At the DFT (r2SCAN) level, Ga3Zn4AuBa2 (space group P-4m2) shows a resistivity times mean free path along worst axis of 34.4 ×10⁻¹⁶ Ω m².

According to DFT (r2SCAN), Pt5Ni6Mn (space group Cmmm) has a field gradient Vzz (Mn) of 2.48 ×10²¹ V/m², a field gradient's asymmetry (Mn) of 0.27, a quadrupole coupling size (Mn) of 19.8 MHz and a highest NQR line (Mn) of 5.86 MHz.

According to r2SCAN+rVV10, MoTa2SeS5 (space group Cm) has a mean Bader charge (Ta) of 1.84 e, a mean Bader charge (Mo) of 1.24 e, a mean Bader charge (Se) of -0.65 e and a mean Bader charge (S) of -0.86 e.

At the r2SCAN+rVV10 level, NbTi3Se8 (space group R-3m) shows an absorption of a small sphere in water (400 to 700 nm) of 16 μm²/μm³ and an absorption of a small sphere in water (700 to 1350 nm) of 5.9 μm²/μm³.

At the DFT (r2SCAN) level, Pd12YB4 (space group Im-3) shows a states at the Fermi level per eV per atom of its element (Y 4d) of 0.14, a states at the Fermi level per eV per atom of its element (Pd 4d) of 0.12 and a states at the Fermi level per eV per atom of its element (B 2p) of 0.14.

At the DFT (r2SCAN) level, Al6MoHf (space group P4/mmm) shows a colour CIELAB (L*) of 76, a colour CIELAB (a*) of 3, a colour CIELAB (b*) of -5 and a colour CIELAB (C*) of 6.

At the DFT (r2SCAN) level, Pt2RuY3 (space group Cmmm) shows a states at the Fermi level of 0.49 per eV per atom.

At the DFT (r2SCAN) level, CuRh4Ge2 (space group R-3m) shows an elastic constant (C11) of 317 GPa, an elastic constant (C12) of 167 GPa, an elastic constant (C13) of 151 GPa, an elastic constant (C33) of 316 GPa, an elastic constant (C44) of 80.9 GPa and an elastic constant (C14) of 4.8 GPa.

According to DFT (r2SCAN), InPtTi4 (space group C2/m) has a reflectance (450 nm) of 51 %, a reflectance (550 nm) of 55 %, a reflectance (633 nm) of 56 % and a reflectance (650 nm) of 56 %.

According to r2SCAN+U, MoSi2O6 (space group C2/c) has a mean Bader basin volume (Mo) of 10.8 Å³, a mean Bader basin volume (Si) of 2.7 Å³ and a mean Bader basin volume (O) of 15.5 Å³.

At the DFT (r2SCAN) level, SiSe2O6 (space group P21/c) shows an elastic constant (C46) of 8.6 GPa.

According to DFT (r2SCAN), Cr2CoSe3S (space group Cm) has a formation energy of -0.7 eV per atom.

At the DFT (r2SCAN) level, V4Cu3Se8 (space group Cm) shows a states at the Fermi level per eV per atom of its element (Cu 3d) of 0.099, a states at the Fermi level per eV per atom of its element (V 3d) of 0.46 and a states at the Fermi level per eV per atom of its element (Se 4p) of 0.10.

At the DFT (r2SCAN) level, SrBa3 (space group Cmcm) shows an elastic constant (C11) of 13.3 GPa, an elastic constant (C12) of 7.8 GPa, an elastic constant (C13) of 6.8 GPa, an elastic constant (C22) of 19.4 GPa, an elastic constant (C23) of 0.3 GPa and an elastic constant (C33) of 19.9 GPa.

At the DFT (r2SCAN) level, NaHfO5As (space group C2/c) shows an electron mass (along b) of 0.44 m_e, an electron mass (at 13° from [101]) of 0.49 m_e and an electron mass (at 8° from [10−1]) of 0.65 m_e.

At the DFT (r2SCAN) level, Zn3V2Nb4C3 (space group C2/c) shows a resistivity times mean free path along worst axis of 33.3 ×10⁻¹⁶ Ω m².

At the r2SCAN+rVV10 level, MgCl2·12H2O (space group P21/c) shows an electron effective mass of 0.54 electron masses.

At the r2SCAN+rVV10 level, UCs5Se5 (space group C2/m) shows an electron density of states mass of 7.8 m_e, an effective density of conduction states at 300 K of 5.5e+20 per cm³, a distance to the next conduction band of its spin of 0.01 eV, a hole mass of 2.3 m_e, a hole density of states mass of 7.0 m_e and an effective density of valence states at 300 K of 4.6e+20 per cm³.

At the r2SCAN+rVV10 level, Y4CuTeSe2 (space group P2/m) shows a permittivity at 633 nm (ε1) of -0.40 and a permittivity at 633 nm (ε2) of 7.2.

At the r2SCAN+rVV10 level, KI2Br6 (space group C2/c) shows a states at the Fermi level of 0.27 per eV per atom.

According to DFT (r2SCAN), AlCo4Fe3 (space group P4/mmm) has an interband ε2 (3 eV) of 19 and an interband ε2 (5 eV) of 5.1.

According to DFT (r2SCAN), CaAu8In2 (space group C2/m) has a unscreened plasma energy of free electrons of 5.66 eV, a least unscreened plasma energy over polarisations of 5.01 eV, a plasmonic quality −ε1/ε2 at 633 nm of 1.2, a sunlight absorbed by an opaque piece of 23 %, a daylight through a 10 nm film of 25 % and a width of hyperbolic range of 0.00 eV.

According to r2SCAN+rVV10, C8H4N16O2 (space group P21/c) has a hole mass (at 3° from c) of 3.5 m_e, a hole mass (along b) of 18 m_e and a hole mass (at 3° from the normal to the bc plane) of 44 m_e.

According to DFT (r2SCAN), Ga3RuSc2 (space group P63/mmc) has an absorption of a small sphere in water (400 to 700 nm) of 13 μm²/μm³ and an absorption of a small sphere in water (700 to 1350 nm) of 4.0 μm²/μm³.